Calculated properties

r²SCAN+U gives a neutral Ni vacancy in Sr2NiIrO6 (P21/c) (Ni-rich) an energy of formation of 3.87 eV.
r2SCAN gives neutral $\mathrm{V_{Au}}$ in AuCa$_2$Si$_3$Zn$_4$ (P-4m2) (μ_Au at the Au-rich limit) an unrelaxed defect formation energy of 1.47 eV.
r2SCAN predicts that the (110) Cu$_4$Ti$_3$ surface (I4/mmm) (top layer Cu4Ti3, then Cu4Ti3) has a magnetization integrated within the sphere around each topmost Ti atom of 0.25 μ_B.
r2SCAN predicts that a self-trapped hole in Al4TiO8 (C2/m) has a stabilisation energy of the self-trapped state of 1.10 eV, a height of the level above the top of the valence band of 2.57 eV, a lattice distortion energy of 1.47 eV and an activation energy for hopping of 0.44 eV.
HSE06 gives the (10-14) Au$_3$F$_{12}$La surface (R-3c) (top layer F (out of AuF$_2$), then F, AuF (out of AuF$_2$) and F, from the bulk band edges) an ionisation energy of 9.69 eV.
r²SCAN+rVV10 predicts that the (010) I$_{10}$RuY$_6$ surface (P-1) (top layer I, then I and YI) has a mean of the two principal surface stresses (tension positive) of 0.0 N/m.
HSE06 predicts that the (110) Mg$_4$MnSeTe$_4$ surface (I-4) (top layer a half layer of Te, then Mg, from the bulk band edges) has a conduction band minimum below the vacuum level of 3.30 eV.
r²SCAN with HSE06 band edges gives $\mathrm{Y_{Ta}}$ in weberite-type O$_7$TaY$_3$ (C222$_1$) an unpaired-spin count for q = 0 of 0.00, an unpaired-spin count for q = -1 of 1 and an unpaired-spin count for q = -2 of 0.00.
r2SCAN gives the (101) AuMgSr surface (Pnma) (top layer SrAu, then Sr) a specific surface energy of 0.58 J/m2.
HSE06 predicts that the (0001) surface of BaHfSi3O9 (P-6c2) (ending in half a plane of BaHf over 3 O, from the bulk band edges) has an ionisation energy of 4.46 eV.
RPA+ on r²SCAN's orbitals gives O-vacancy-assisted migration of O-site N in zircon-type O$_4$SiZr (singly negative) (remark: At the highest saddle the closed shell isn't the lowest electronic state; this method missed its lab check) a migration energy for three-dimensional diffusion of 4.05 eV.
r²SCAN+rVV10 with HSE06 band edges gives $\mathrm{Cu_{Zn}}$ in AgCuSiTe$_4$Zn (I-4) a charge-state transition level (0/-) referenced to the VBM of 0.04 eV and a charge-state transition level (0/-) under the CBM of 0.94 eV.
HSE06 gives the (0001) Ag$_2$MnO$_6$Te surface (R3) (top layer Ag, then 3 O and Mn, from the bulk band edges) a conduction band minimum below the vacuum level of 3.44 eV.
r²SCAN+rVV10 gives AlPtSe$_4$ (P2/m) a volume per atom of 21.7 Å3/atom.
r2SCAN predicts that the (10-10) epsilon-Fe$_2$N surface (P-31m) (top layer a half layer of Fe$_2$N, then Fe$_2$N and Fe$_2$N) has a change in distance of the outermost Fe atoms from the slab midplane on relaxation of -0.23 Å and a change in distance of the outermost N atoms from the slab midplane on relaxation of -0.04 Å.
r²SCAN with HSE06 band edges predicts that $\mathrm{Fe_{Zn}}$ in stannite-type CuGaS$_4$Zn$_2$ (remark: further charges may be stable) has an unpaired-spin count for q = +1 of 5, an unpaired-spin count for q = 0 of 4 and an unpaired-spin count for q = -1 of 3.
r²SCAN+rVV10 gives the (001) AgCoTe$_4$ surface (C2/m) (top layer a half layer of Ag, then Te) a change in distance of the outermost Ag atoms from the slab midplane on relaxation of -0.26 Å.
r2SCAN predicts that the ($\mathrm{Si_{N}}$ + $\mathrm{Hf_{Si}}$) complex in beta-N$_4$Si$_3$ (remark: some electrons of Hf_Si–Si_N(-3) may be the host's own) has a charge-state transition level (2-/3-) referenced to the VBM of 4.50 eV.
r²SCAN+U predicts that the (110) surface of CrAsO4 (Pnma) (ending in O (out of 3 O) over 2 O (out of 3 O) and O, from the bulk band edges) has a conduction band minimum below the vacuum level of 5.15 eV.
HSE06 gives the (001) CrFeMgO$_4$ surface (Imma) (top layer a half layer of Mg, then Cr$_2$O$_4$, from the bulk band edges) an ionisation energy of 5.85 eV.
r²SCAN with HSE06 band edges gives $\mathrm{F_{O}}$ in ordered Ba$_{0.25}$Sr$_{0.75}$O (Cmmm) (4h site at (0.26, 0, 0.5), under the most favorable growth conditions for the defect) a ΔE$_f$(q = +1) with the Fermi energy at the VBM of -3.18 eV and a ΔE$_f$(q = 0) with the Fermi energy at the VBM of 0.98 eV.
r²SCAN+U gives a random alloy of V1.5In0.5O3 (C2/c) a site-averaged size of the atomic-sphere spin moment on vanadium of 1.49 μ_B.
HSE06 predicts that the ($\mathrm{Mg_{Sc}}$ + $\mathrm{F_{O}}$) complex in cubic O$_3$Sc$_2$ (Ia-3) (remark: a level of F_O–Mg_Sc(-2) may be missing) has an E$_{bind}$ for Fermi energy at the conduction band edge (energy released on pairing) of -0.04 eV.
r²SCAN+rVV10 with HSE06 band edges gives $\mathrm{F_{Te}}$ in Ga$_2$S$_2$Te (Cc) (growth conditions giving the lowest defect formation energy) a ΔE$_f$(q = +1) with the Fermi energy at the VBM of 0.00 eV and a ΔE$_f$(q = -1) with the Fermi energy at the VBM of 2.67 eV.